{"compound": "Ho2Fe2Si2C", "space_group": "C2/m", "method": "r2SCAN+rVV10", "enthalpy of formation [eV atom⁻¹]": -0.65}
{"compound": "sodium platinum germanide NaPtGe3", "space_group": "#107", "method": "the Boltzmann equation for a metal (on r2SCAN's electron-phonon coupling, with PBEsol's spin-orbit correction)", "electronic mean free path ℓ at T = 300 K from r²SCAN, with any spin–orbit coupling correction included [nm]": 3.9, "phonon contribution to the electrical resistivity at 300 K at the r2SCAN level, with any spin-orbit coupling (SOC) correction included [uOhm cm]": 47.60, "ρ(300 K) for 8 nm × 8 nm wire (r2SCAN, SOC-corrected where applicable) [uOhm cm]": 63.9, "Drude momentum relaxation time of electrons at 300 K in r2SCAN, with any spin-orbit coupling correction included [fs]": 4.7, "r2SCAN electrical resistivity anisotropy ratio (max/min, including any SOC correction)": 1.13, "ρ_ph(300 K) along the best-conducting direction (r2SCAN, SOC-corrected where applicable) [uOhm cm]": 45.83}
{"compound": "FeAs2O6", "space_group": "#162", "method": "HSE06", "calculated VBM–CBM gap [eV]": 2.40}
{"compound": "ordered MgSn0.5Si0.5P2", "space_group": "#82", "method": "DD-r2SCANH with spin-orbit coupling", "calculated VBM–CBM gap [eV]": 2.54}
{"compound": "hexagonal La(OH)3", "system": "(10-10) face", "method": "r2SCAN", "IP [eV]": 5.89}
{"compound": "SrCl2·6H2O", "space_group": "#150", "system": "(10-10) face", "method": "r2SCAN+rVV10", "E_surf [J m⁻²]": 0.28}
{"compound": "YAl7N8", "space_group": "Cm", "method": "HSE06", "calculated VBM–CBM gap [eV]": 4.53}
{"compound": "tin sulfide Sn4S5", "space_group": "#87", "method": "G₀W₀@r2SCAN", "reduction in band dispersion at E_F by G₀W₀ corrections to r²SCAN [%]": -3, "occupied quasiparticle bandwidth from one-shot GW on r2SCAN [eV]": 8.53, "quasiparticle renormalization factor Z at E_F from G₀W₀ on top of r²SCAN": 0.715}
{"compound": "chalcopyrite CuGaSe2", "method": "HSE06", "calculated smallest valence-to-conduction band separation at the same k-point [eV]": 1.36, "calculated band gap with SOC [eV]": 1.30, "volumetric mass density [g/cm^3]": 5.46, "decomposition energy (negative if stable) [meV atom⁻¹]": -92, "measured": "band gap 1.68 eV (chalcopyrite, 300 K), band gap 1.67 eV (chalcopyrite), density 5.56 g/cm³ (chalcopyrite)"}
{"compound": "InSbSe", "space_group": "#62", "system": "(201) face", "method": "r2SCAN", "remark": "may be polar", "E_surf [J m⁻²]": 0.46}
{"compound": "Zr3Cu3Sn3H2", "space_group": "P-62m", "method": "r2SCAN", "atomic volume [Å³/atom]": 15.5}
{"compound": "yttrium zirconium silicide Y2Zr3Si4", "space_group": "#92", "system": "(101) face", "method": "r2SCAN", "work function φ [eV]": 4.16}